1. C10H8Cl2HgN2S2 (C2/c): r2SCAN+rVV10 bulk modulus 12 GPa
2. Fe2KS3 (Cmcm): DFT (r2SCAN) bulk modulus 21 GPa
3. PdTeI (P42/mmc): r2SCAN+rVV10 bulk modulus 32 GPa
4. YbNaS2 (R-3m): DFT (r2SCAN) bulk modulus 48 GPa
5. AlTm (Pbcm): DFT (r2SCAN) bulk modulus 72 GPa
6. ScPd2Au (P4/mmm): DFT (r2SCAN) bulk modulus 159 GPa
7. Ti2Te3Se (P-3m1): r2SCAN+rVV10 bulk modulus 30 GPa
8. Ho3PON4 (I4/mcm): DFT (r2SCAN) bulk modulus 196 GPa
9. Pt2NiMgO6 (Cmmm): r2SCAN+U bulk modulus 218 GPa
10. LuTlGeS3 (P21/m): r2SCAN+rVV10 bulk modulus 35 GPa
11. Al4Ga2Sr (Cmmm): DFT (r2SCAN) bulk modulus 61 GPa
12. Zr2Si (dizirconium silicide) (I4/mcm): DFT (r2SCAN) bulk modulus 132 GPa